First-principles data

- glassy GeSe, reaction Ge-Se + NH3 → Ge-NH2 + H-Se of one molecule with one Ge-Se bond, single typical bond, r = 2.4 Å, nearest neighbors 2 Se + 2 Ge for the attacked Ge and 2 Ge for the leaving Se, θ(Ge–Se–Ge) = 96°: r2SCAN+rVV10 (remark: not checked against measurements; a learned potential made the glass; other bonds change too) energy of the molecule beside the bond before it reacts (relative to the free gas and the empty glass) -0.15 eV
- complex of Ta(CH$_{3}$O)$_{4}$(SiH$_{3}$) with SiH$_{3}$OCH$_{3}$ resulting from gas-phase silyl group transfer between Ta(CH$_{3}$O)$_{5}$ and Si$_{2}$H$_{6}$, spin multiplicity 1: PBE0-D3(BJ)//ωB97X-D3(BJ) (remark: not checked against measurements) enthalpy at 298 K relative to the separated reactants -0.3 kJ/mol
- H diffusion along the coincidence interface of Cu(111) with N-terminated wurtzite AlN(000-1), near-coincidence 13:9 cell, rotated through 13.9°, AlN layer under -2.2% and -2.2% in-plane strain: DFT (PBEsol) (remark: the same calculation in r2SCAN missed its lab check; an idealized interface; some host atoms leave their sites in the lowest form; the cell's two interfaces act on each other across the thin layer) energy of the interstitial H above the most stable state of H there 0.00 eV
- gas-phase formation of Ni(CH$_{3}$)$_{2}$ and Al(CH$_{3}$)$_{2}$Cl from Ni(CH$_{3}$)Cl and Al(CH$_{3}$)$_{3}$ via ligand exchange: ωB97M-V//ωB97X-D3(BJ) (remark: not checked against measurements) transition-state enthalpy at 298 K (relative to the separated reactants, triplet path, step 2 of 2) -33.9 kJ/mol
- H transfer from adsorbed H$_{2}$O to the surface, leaving adsorbed OH, on Rh(211) already bearing 1.7 MeCp ligands per square nanometer, slab cell with a surface area of 1.78 nm²: harmonic transition-state theory on RPBE//rev-vdW-DF2 (remark: the layer rearranges into a lower form than its reference; the layer has a lower arrangement that the search missed; counts from the reactant's rearranged layer) log10 of the forward rate constant in s⁻¹ (200 °C) 5.5, log10 of the forward rate constant in s⁻¹ (300 °C) 6.7, log10 of the forward rate constant in s⁻¹ (400 °C) 7.6
- amorphous In-Ga-Zn-O (In:Ga:Zn = 1:4:1), O atom (bonded to 3 Ga at 1.86 to 1.99 Å), quenched, defect-free, sample ID 7: r2SCAN with semicore states (remark: such values missed their lab check; a learned potential made the glass) quadrupole coupling C_Q of ¹⁷O 5.94 MHz
- non-crystalline Ga$_{2}$O$_{3}$, O atom (bonded to 3 Ga; 3.11 Å from the defect) at interstitial H (charge +1; as a hydroxyl; nearest metals Ga at 2.3 Å, Ga at 2.3 Å, Ga at 2.5 Å, Ga at 2.5 Å and Ga at 3.1 Å): r2SCAN meta-GGA (remark: such values missed their lab check; a learned potential made the glass) quadrupole coupling C_Q of ¹⁷O 6.45 MHz, field-gradient asymmetry η 0.42
- Si-substituted InAlP$_{2}$ (P-4m2, 3.12% of In atoms replaced, dopant density 3.4×10²⁰ cm⁻³), ordered alloy, neutral dopants in a periodic supercell, undoped r2SCAN lattice parameters, without SOC: LAK on r2SCAN geometries (remark: not checked against measurements) shift of the valence band edge on doping (aligned at the host's cores) -0.017 eV, spectral weight kept by the valence band edge 97 %, share of the valence band edge on Si 0.1 %, shift of the conduction band edge on doping (aligned at the host's cores) -0.076 eV, spectral weight kept by the conduction band edge 89 %, share of the conduction band edge on Si 4.9 %
- the reaction MoO2Cl2* → MoO2Cl* + Cl* on Si-terminated Mo3Si(110) precovered with 17.7 Mo per nm², 1.35 nm² cell: optB88-vdW//rev-vdW-DF2 (remark: the same calculation in rev-vdW-DF2 missed its lab check on clean surfaces' barriers; the clean surface's value is doubtful) energy of the transition state less that on the clean surface, both relative to the gas -4.64 eV
- 4H-SiC (P63mc), Y on Si's site, 4H polytype, quasi-cubic (k) Si site, neutral, 1 unpaired electron: HSE06 hybrid DFT (remark: rough, as its electronic state depends on the k-points) on-site force constant of Y (softest direction) 16.4 eV/Å², on-site force constant of Y (intermediate direction) 19.1 eV/Å², on-site force constant of Y (stiffest direction) 23.1 eV/Å²
- 7.6×10²⁰ cm⁻³ Ti-doped SiC (polytype 3C, F-43m, Si-site dopant fraction 1.56%), neutral dopants in a periodic supercell, undoped r2SCAN lattice parameters, without SOC: TASK on r2SCAN geometries (remark: the same calculation in HSE06 missed its lab check) calculated change in the band gap on doping (between the host-like band edges) 0.050 eV
- amorphous sp²-bonded BN, reaction B-N + HCl → B-Cl + H-N of one molecule with one B-N bond, at one 1.44 Å bond picked as typical, with the attacked B bonded to 3 N, and the leaving N to 3 B at angles of 110° and 119° to the bond: PBE0-D3(BJ) on r2SCAN+rVV10 geometries (remark: not checked against measurements; the glass is a bond-switching model) energy of the molecule beside the bond before it reacts (relative to the free gas and the empty glass) 0.26 eV